DFT results

formula & method & remark & result \\
\hline
zinc-doped GaSb with a dopant concentration of 10^18.82 cm⁻³, grown at 400 °C and anion share 0.7 & VASP (PBEsol with hybrid band edges) & - & decimal logarithm of the hole number density per cubic centimetre 18.82; log10 of the number of compensating elementary charges per cm³ 13.1; log10 dopant solubility [cm^-3] 20.07; thermodynamic supersaturation -0.418 eV \\
ZnTe co-doped with 10^16.3 cm⁻³ Li and 10^20.7 cm⁻³ S and grown at 770 °C with an anion share of 1 & VASP (PBEsol) & - & decimal logarithm of the hole number density per cubic centimetre 19.00; log10 of the number of compensating elementary charges per cm³ 13.19; thermodynamic supersaturation 0.0545 eV \\
niobium-doped WS$_{2}$ with a dopant concentration of 10^20.6 cm⁻³, grown at 900 °C and anion share 0.4 & VASP (PBEsol) & - & decimal logarithm of the hole number density per cubic centimetre 20.60; acceptor level above the valence band maximum 0.110 eV; log10 dopant solubility [cm^-3] 20.56; thermodynamic supersaturation 0.0282 eV \\
beryllium-doped GaAs with a dopant concentration of 10^19.6 cm⁻³, annealed at 725 °C after growth at 900 °C, an anion share of 0.62 and a hydrogen partial pressure of 10^−1 bar & VASP (PBEsol) & - & decimal logarithm of the hole number density per cubic centimetre 19.60; log10 dopant solubility [cm^-3] 20.88; thermodynamic supersaturation -0.742 eV \\
Ge, doped with 10^20.07 cm⁻³ Ga, grown at 800 °C & HSE (25% exact exchange in Si, 33% in Ge) defect energies with mass action & - & decimal logarithm of the hole number density per cubic centimetre 20.07 \\
nitrogen-doped GaSe with a dopant concentration of 10^17.2 cm⁻³, grown at 900 °C and anion share 0.7 & VASP (PBEsol with hybrid band edges) & - & decimal logarithm of the hole number density per cubic centimetre 11.58; log10 of the number of compensating elementary charges per cm³ 17.18; log10 dopant solubility [cm^-3] 15.16; thermodynamic supersaturation 0.522 eV \\
4H-SiC, doped with 10^19 cm⁻³ Al, grown at 1900 °C with anion share 1 and 10^−1 bar of hydrogen & our DFT code (r²SCAN) & hydrogen from H2 or its compound with the anion, whichever gives it the lower chemical potential & decimal logarithm of the hole number density per cubic centimetre 18.25; acceptor level above the valence band maximum 0.160 eV; log10 of the number of compensating elementary charges per cm³ 13.12; thermodynamic supersaturation -1.15 eV \\